Calculated properties

an Al2 Ga1 P3(10-10) slab (space group P31m) (film 17.3 angstroms in thickness) was studied in PET-OMat-S (machine-learned potential), where its specific surface energy equals 0.73 J m⁻².
Within SevenNet-l3i5 (machine-learned potential), a Ru2 Ta1 Ti3(110) slab (space group P4/mmm) (film 8.6 angstroms in thickness) is found to have a specific surface energy of 1.85 J m⁻².
The (110) surface of Ni2AgAl3 (space group P4/mmm) (6.1 Å film) was studied in PBEsol, where its specific surface energy equals 1.51 J m⁻².
Within PBEsol, an ordered YAs0.5Sb0.5(11-20) slab (space group P6_3/mmc) (film 4.2 angstroms in thickness) is found to have a specific surface energy of 1.00 J m⁻².
Within HSE06, an Ag1 Pd8 Te2(110) slab (space group C2/m) (film 7.8 angstroms in thickness) (remark: doubtful: it includes the strain energy of another functional's geometry) is found to have a specific surface energy of 1.16 J m⁻².
an Al2 Cu4 Y1(101) slab (space group I4/mmm) (film 4.0 angstroms in thickness) was studied in HSE06 (remark: doubtful: it includes the strain energy of another functional's geometry), where its specific surface energy equals 1.50 J m⁻².
The (11-20) surface of Zr2CS MAX phase (space group P63/mmc) (8.5 Å film) was studied in PBEsol, where its specific surface energy equals 2.48 J m⁻².
a Ba2 La1 Rh1(101) slab (space group P4/nmm) (film 12.0 angstroms in thickness) was studied in SOGGA (remark: doubtful: it includes the strain energy of another functional's geometry), where its specific surface energy equals 0.60 J m⁻².
Within r2SCAN, a Co3 Nb1(100) slab (space group Pmmn) (film 8.2 angstroms in thickness) (remark: doubtful: it includes the strain energy of another functional's geometry) is found to have a specific surface energy of 2.27 J m⁻².
a Cu1 Mg5 Rh6(001) slab (space group Immm) (film 13.0 angstroms in thickness) was studied in HSE06 (remark: doubtful: it includes the strain energy of another functional's geometry), where its specific surface energy equals 1.76 J m⁻².
Within BEEF-vdW, an ordered In0.5Al0.5Te(11-20) slab (space group R3m) (film 4.1 angstroms in thickness) (remark: doubtful: it includes the strain energy of another functional's geometry) is found to have a specific surface energy of 0.04 J m⁻².
an Ag1 As1 La2(110) slab (space group Cmcm) (film 8.0 angstroms in thickness) was studied in HSE06 (remark: doubtful: it includes the strain energy of another functional's geometry), where its specific surface energy equals 0.90 J m⁻².
The (010) surface of Cu2ZnSiSSe3 (space group Cm) (15.4 Å film) was studied in HSE06, where its specific surface energy equals 0.45 J m⁻².
a Ge1 In2 La3(10-10) slab (space group P-3m1) (film 9.3 angstroms in thickness) was studied in r2SCAN, where its specific surface energy equals 0.88 J m⁻².
a Pt1 U1(11-20) slab (space group R-3m) (film 8.5 angstroms in thickness) was studied in MACE-MPA-0 (machine-learned potential), where its specific surface energy equals 1.49 J m⁻².
Within PBEsol, the (100) surface of ScNi2B2C (space group I4/mmm) (6.7 Å film) is found to have a specific surface energy of 2.57 J m⁻².